DFT results

Compound  Space group  Theory  Result
ZrIr2Si2  P4/nmm, no. 129  DFT (r2SCAN)  decomposition energy ΔEd (compound minus competing phases) 11 meV atom⁻¹; density of states at the Fermi energy 0.55 per eV per atom
Cs2SnO2  P-1, no. 2  r²SCAN+rVV10  decomposition energy ΔEd (compound minus competing phases) 9 meV atom⁻¹
W3ReSiAs5  Cm, no. 8  DFT (r2SCAN)  decomposition energy ΔEd (compound minus competing phases) 22 meV atom⁻¹; density of states at the Fermi energy 0.28 per eV per atom
CuAlS2  P-4m2, no. 115  HSE06+D3  decomposition energy ΔEd (compound minus competing phases) 14 meV atom⁻¹
TlCuRh2Se4  R3m, no. 160  r²SCAN+rVV10  decomposition energy ΔEd (compound minus competing phases) 44 meV atom⁻¹
Pt2Ga2Pb  P63/mmc, no. 194  DFT (r2SCAN)  decomposition energy ΔEd (compound minus competing phases) 44 meV atom⁻¹
Tb2AlC2H  R-3m, no. 166  DFT (r2SCAN)  decomposition energy ΔEd (compound minus competing phases) 24 meV atom⁻¹; density of states at the Fermi energy 0.03 per eV per atom
ThOsIrSiP  P4/nmm, no. 129  DFT (r2SCAN)  decomposition energy ΔEd (compound minus competing phases) 34 meV atom⁻¹; density of states at the Fermi energy 0.46 per eV per atom
PbThF6  P21/m, no. 11  r²SCAN+rVV10  decomposition energy ΔEd (compound minus competing phases) 17 meV atom⁻¹
NaMg5O5F  P4/mmm, no. 123  DFT (r2SCAN)  decomposition energy ΔEd (compound minus competing phases) 58 meV atom⁻¹
Ni3Pd2Sb6  P-3m1  DFT (r2SCAN)  decomposition energy ΔEd (compound minus competing phases) 36 meV atom⁻¹; density of states at the Fermi energy 0.42 per eV per atom
Mg2InNbO6  R3, no. 146  r²SCAN+rVV10  decomposition energy ΔEd (compound minus competing phases) 25 meV atom⁻¹
ZrPt5GaAl  I4mm  DFT (r2SCAN)  decomposition energy ΔEd (compound minus competing phases) 39 meV atom⁻¹; density of states at the Fermi energy 0.15 per eV per atom
LaAuO2  R-3m, no. 166  DFT (r2SCAN)  decomposition energy ΔEd (compound minus competing phases) 62 meV atom⁻¹
NaYTiO4  Pnma, no. 62  DFT (r2SCAN)  decomposition energy ΔEd (compound minus competing phases) 17 meV atom⁻¹
Mg2NiSi  P63/mmc, no. 194  DFT (r2SCAN)  decomposition energy ΔEd (compound minus competing phases) 62 meV atom⁻¹; density of states at the Fermi energy 0.36 per eV per atom
Cu3Ga4Al  R-3m, no. 166  DFT (r2SCAN)  decomposition energy ΔEd (compound minus competing phases) 23 meV atom⁻¹
CsNi4S4  R-3m, no. 166  DFT (PBE)  decomposition energy ΔEd (compound minus competing phases) 31 meV atom⁻¹
Cs6LaSc(AsO4)4  C2/m  DFT (r2SCAN)  decomposition energy ΔEd (compound minus competing phases) 8 meV atom⁻¹
Rb2BaHgF6  P21  DFT (r2SCAN)  decomposition energy ΔEd (compound minus competing phases) 39 meV atom⁻¹
TlBiCl6  C2/m, no. 12  vdW-DF3-opt2  decomposition energy ΔEd (compound minus competing phases) 20 meV atom⁻¹
Ba3PN  P21/c, no. 14  r²SCAN+rVV10  decomposition energy ΔEd (compound minus competing phases) -16 meV atom⁻¹
gamma-Na2MoO4  -  DFT (r2SCAN)  decomposition energy ΔEd (compound minus competing phases) 37 meV atom⁻¹
BaNi2Ge2  I4/mmm  DFT (r2SCAN)  decomposition energy ΔEd (compound minus competing phases) 32 meV atom⁻¹